DFT results

corundum (Al₂O₃), Ge–Ca defect pair (Ge_Al–Ca_Al), charge +2, spin 1, about C1 symmetry, nucleus: Al with 6 O at 1.80 to 2.19 Å, 2.19 Å from the atom with the most spin | r²SCAN on HSE06 geometries | ²⁷Al CQ: -6.67 MHz | integrated spin magnetization in the atom's Voronoi volume: -0.005 electrons
wurtzite AlN, vacancy–Be defect pair (V_Al–Be_Al), charge -1, spin 3/2, about Cs symmetry, nucleus: Al with 4 N at 1.87 to 1.89 Å, 5.02 Å from the atom with the most spin | PBEsol on HSE06 geometries (remark: a state with opposed spins is lower; the ground state is unsure; the sign means little, as η is near 1) | ²⁷Al CQ: -2.91 MHz
β-Ga₂O₃ (space group C2/m), Li–Al defect pair (Li_Ga–Al_Ga), charge +1, spin 3/2, on the Ga site with 4 O at a mean 1.84 Å and the Ga site with 6 O at a mean 2.00 Å, about C1 symmetry, nucleus: Al with 6 O at 1.87 to 2.02 Å, part of the defect, 1.94 Å from the atom with the most spin | PBEsol on HSE06 geometries (remark: the ground state is unsure; the sign means little, as η is near 1) | ²⁷Al CQ: 3.17 MHz
wurtzite GaN, Mg–Al defect pair (Mg_Ga–Al_Ga), charge 0, spin 1/2, about C1 symmetry, nucleus: Al with 4 N at 1.85 to 1.91 Å, part of the defect, 3.8 Å from the atom with the most spin | r²SCAN on HSE06 geometries (remark: may not be the lowest state of this charge; not fully relaxed; the cell is far too small for this state) | ²⁷Al CQ: -3.65 MHz | integrated spin magnetization in the atom's Voronoi volume: 0.000 electrons
HfZrO4 (space group Pc), Al on Hf's site next to Y on Hf's site, polar orthorhombic phase, Hf and Zr in alternate (001) planes, charge -1, spin 1/2, about C1 symmetry, nucleus: Al with 6 O at 1.90 to 2.01 Å, part of the defect, 1.9 Å from the atom with the most spin | r²SCAN on HSE06 geometries (remark: this charge is never the stable one) | ²⁷Al CQ: -4.06 MHz | integrated spin magnetization in the atom's Voronoi volume: -0.010 electrons
cubic Y₂O₃ (space group Ia-3), Al-on-Y substitution, charge -1, spin 1/2, on the Y site with 6 O at a mean 2.28 Å, about C1 symmetry, nucleus: Al with 4 O at 1.85 to 1.89 Å, part of the defect, 3.64 Å from the atom with the most spin | hybrid DFT (HSE06) | ²⁷Al CQ: -4.61 MHz | EFG asymmetry parameter η: 0.43 | integrated spin magnetization in the atom's Voronoi volume: 0.004 electrons | s-projected spin magnetization within the atom's PAW sphere: 0.002 electrons | atomic p spin population ρp (PAW sphere): 0.001 electrons
cassiterite (SnO₂), F–Al defect pair (F_O–Al_Sn), charge +1, spin 1/2, about Cs symmetry, nucleus: Al with 5 O at 1.85 to 2.04 Å, part of the defect, 2.04 Å from the atom with the most spin | r²SCAN on HSE06 geometries | ²⁷Al CQ: 7.39 MHz | integrated spin magnetization in the atom's Voronoi volume: -0.009 electrons